Formula & System & Method & Remark & Effective long-range hopping barrier with the deepest site as energy zero, charge +1 [eV] \\
\hline
amorphous indium gallium tin oxide (In:Ga:Sn = 4:1:1 in atomic ratio) with interstitial hydrogen & sample-averaged value & r²SCAN & a learned potential made the glass; the activation energy is too high, to judge by measurements on In-Ga-Zn oxides & 1.38 \\
amorphous indium gallium zinc oxide (In:Ga:Zn = 1:1:4 in atomic ratio) with interstitial hydrogen & 156-atom model no. 5 & r²SCAN & a learned potential made the glass; the activation energy is too high, to judge by measurements & 1.22 \\
interstitial hydrogen in amorphous indium silicon oxide (In:Si = 5:1) & 155-atom model no. 4 & DD-PBE0 & a learned potential made the glass; the activation energy is too high, to judge by measurements on In-Ga-Zn oxides & 1.38 \\
amorphous indium gallium magnesium oxide (In:Ga:Mg = 1:1:1 in atomic ratio) with interstitial hydrogen & 154-atom model no. 5 & HSE & a learned potential made the glass; the activation energy is too high, to judge by measurements on In-Ga-Zn oxides & 1.98 \\
interstitial hydrogen in amorphous gallium zinc oxide (Ga:Zn = 1:1) & 162-atom model no. 4 & r²SCAN & a learned potential made the glass; the activation energy is too high, to judge by measurements & 1.11 \\
amorphous indium gallium zinc oxide (In:Ga:Zn = 1:2:1 in atomic ratio) with interstitial hydrogen & 171-atom model no. 6 & HISS & a learned potential made the glass; the activation energy is too high, to judge by measurements & 1.18 \\
interstitial hydrogen in amorphous tin zinc oxide (Sn:Zn = 1:1) & 155-atom model no. 3 & DD-PBE0 & a learned potential made the glass; the activation energy is too high, to judge by measurements on In-Ga-Zn oxides & 1.16 \\
amorphous indium gallium zinc oxide (In:Ga:Zn = 3:2:1 in atomic ratio) with interstitial hydrogen & 174-atom model no. 1 & r²SCAN & a learned potential made the glass; the activation energy is too high, to judge by measurements & 1.16 \\
amorphous indium gallium zinc oxide (In:Ga:Zn = 2:2:1 in atomic ratio) with interstitial hydrogen & 168-atom model no. 7 & HSE06 (relaxed in HSE06) & a learned potential made the glass; the activation energy is too high, to judge by measurements & 1.12 \\
interstitial hydrogen in amorphous gallium zinc oxide (Ga:Zn = 1:2) & 156-atom model no. 6 & r²SCAN & a learned potential made the glass; the activation energy is too high, to judge by measurements & 1.08 \\
interstitial H in amorphous In-W-Zn oxide (In:W:Zn = 3:1:2) & mean over samples & DD-PBE0 & a learned potential made the glass; the activation energy is too high, to judge by measurements on In-Ga-Zn oxides & 1.28 \\